DFT results

tetragonal ZnInAlSe4 (space group I-4) by r2SCAN+rVV10 → energy above the convex hull 0.0 meV/atom, cohesive energy (E_coh) 3.55 eV atom⁻¹, density ρ 4.87 g cm⁻³